Calculated properties

formula, system, functional, remark, dissociation energy at 0 K [eV]
gas-phase dissociation Ir(acac)2⁻ → Ir(acac) + acac⁻, acac: acetylacetonato, ωB97M-V//ωB97X-D3(BJ), not checked against measurements, 3.30
gas-phase dissociation Mg(EtCp)2⁻ → Mg(EtCp) + EtCp⁻, -, ωB97M-V//ωB97X-D3(BJ), not checked against measurements; the ion is at best metastable, 1.45